amorphous Ga-Zn-O with Ga:Zn = 1:5, Zn atom (bonded to 4 O; 2.33 Å from the defect) at interstitial H (charge -1; as a hydroxyl; nearest metals Zn at 2.2 Å, Zn at 2.3 Å, Zn at 2.3 Å, Zn at 2.4 Å and Zn at 2.5 Å); HSE06 on r2SCAN geometries (remark: such values missed their lab check; a learned potential made the glass; it may ionize in a larger cell; metals trap two of the electrons, and in HSE06 such forms are almost never as stable as charge +1); ⁶⁷Zn quadrupole coupling C_Q (eQV_zz/h) 37.7 MHz
AlCl3 on the Al/Co-terminated (110) surface of CoAl at an initial PF3 coverage of 3.3 nm⁻², lateral cell area: 0.91 nm²; optB88-vdW//rev-vdW-DF2 (remark: the same calculation in rev-vdW-DF2 missed its lab check on clean surfaces); Ead (negative = bound) -1.92 eV
bixbyite O3Sc2, magnesium substituting for scandium paired with an oxygen monovacancy, charge -1, on the Sc site with 6 O at 2.12 Å, atom: Sc with 5 O at 2.07 to 2.17 Å, 2.1 Å from the defect; PBEsol ΔSCF on r2SCAN geometries (remark: such values missed their lab check, which had only other elements); ΔEB(Sc 2p) relative to the same site in the perfect lattice -1.46 eV; Sc 2p BE shift referenced to the mean over Sc sites in the pristine host -1.48 eV
trigonal Al3Pd2 in P-3m1, no. 164, self-supporting film (orientation (11-20), thickness 0.84 nm), 4-atomic-layer-thick film; RPBE on rescaled r2SCAN geometries; DOS at EF 0.395 states/(eV atom)
amorphous InGaZnO4, O atom (bonded to 2 In and 2 Ga; to 2 Ga and 1 Zn without the defect; 1.70 Å from the defect) at an O vacancy with one H 4.1 Å away (charge -1; as H on metal; the missing O was bonded to 2 Ga and 1 Zn; the metals nearest to the vacant site are In at 2.0 Å, In at 2.1 Å, In at 2.4 Å, Ga at 2.8 Å and Ga at 3.5 Å); r2SCAN (remark: not checked against measurements; a learned potential made the glass; it may ionize in a larger cell; metals trap two of the electrons, and in HSE06 such forms are almost never as stable as charge +1; without the cell's charged background, about 0.2 eV higher per unit of positive charge; with the core hole its sign may differ); O 1s binding energy shift without final-state effects, relative to the O average in the defect-free film 0.13 eV; initial-state ΔBE(O 1s) vs. the same atom without the defect 0.11 eV
aqueous Si-O hydrolysis of low-k OSG (cluster model Si(CH3)(OH)2-OSiH3), pure water, 6 explicit water molecules added, via the associative pathway; ωB97M-V/SMD//B3LYP-D4 (remark: this method missed its lab check); electronic energy change on forming the reactant complex from the isolated reactants -53.5 kJ/mol; ΔE_elec of TS1 (Si–O formation, 2 H transfers) vs. separated reactants 31.7 kJ/mol; electronic energy of the intermediate (IM, adduct) relative to the separated-reactant asymptote 24.3 kJ/mol; ΔE_elec of the Si–O bond-breaking transition state TS2 vs. separated reactants 36.5 kJ/mol; product complex (PC) electronic energy relative to infinitely separated reactants -32.4 kJ/mol
amorphous In-Ga-O with In:Ga = 1:2, O atom (bonded to 3 Ga at 1.82 to 2.06 Å), sample 6, generated by quenching, no defect introduced; HSE06 on r2SCAN geometries (remark: such values missed their lab check; a learned potential made the glass; the sign means little, as η is near 1); nuclear quadrupole coupling constant C_Q of ¹⁷O -5.15 MHz
bare (100) face of MgO, surface O atom (bonded to 5 Mg, and to B of the adsorbate; 0.3 Å above the adsorbate-free surface's top heavy atom) beside reacted B2H6 (rearranged), adsorbed at a surface density of 0.71 × 10¹⁴ per cm²; HSE06 ΔSCF on r2SCAN+rVV10 geometries (remark: its lab check passed, but had no case like this; other products may be lower); O 1s binding energy (referenced to the vacuum level of the adsorbate-free surface, calibrated to one measured line) 535.53 eV; O 1s core-level shift with respect to the substrate line 1.83 eV
interstitial H near the interface of Al2O3 on cation-terminated In0.5Ga0.5As(001), 0.6 Å into the amorphous Al2O3 from interface 1, the upper cation-terminated (001) face of In0.5Ga0.5As against Al2O3, bonded to 1 O at charge +1, bonded to 1 O at charge -1; HISS (remark: one site in one model; one charge is only metastable; includes a wider rearrangement of the stack; the H stays a proton, with its electrons on the stack's own atoms; not converged with the cell's size; the same calculation in HSE06 missed its lab check); Et − Ev (0/-1), In0.5Ga0.5As 0.85 eV
α-cristobalite SiO2(101) with 4.9 single silanols per nm², band of the Ge-O stretch of OH bonded to Ge (mixed with the motion of the slab's own bonds; the lower in wavenumber of 2 such; one mode per cell) at the reacting site after the step Ge-O-H* + Hf(NMe2)4 → Ge-O-Hf(NMe2)3* + HNMe2 (earlier: GeCl4 binds at O-H and loses Cl as HCl, then H2O replaces the grafted group's Cl with OH, releasing HCl (three times)), 1.6 nm² cell; r2SCAN+rVV10 (remark: the product may have lower forms); average length of the stretching bonds 1.767 Å; Cartesian interatomic force constant along the bond 21.1 eV/Å²
reaction Si2Cl6* → SiCl2SiCl3* + Cl* on Si-terminated IrSi(011) (axes b < a < c) precovered with 2.5 CH2CHCH2 per nm², lateral cell area: 1.57 nm²; harmonic transition-state theory on RPBE//rev-vdW-DF2 (remark: the barrier may be too high, as the path starts above the reactants' lowest state; may be too fast, as any rise to the separated fragments isn't counted); base-10 logarithm of the reaction probability per incident gas molecule at 300 °C, if not blocked by the layer -24.6
bare (100) face of TiN, C atom (bonded to 3 H and N; one of 8 alike) of intact adsorbed Sn(NMe2)4, adsorbed at a surface density of 0.86 × 10¹⁴ per cm²; PBEsol ΔSCF on r2SCAN+rVV10 geometries (remark: not checked against measurements; at best metastable, as a reacted form is lower; the hole is probably overscreened in this small cell); work-function-corrected C 1s binding energy shift (adsorbate-free surface Φ added) from C bonded to 3 H and N in tetrakis(dimethylamido)tin(IV) vapour -1.52 eV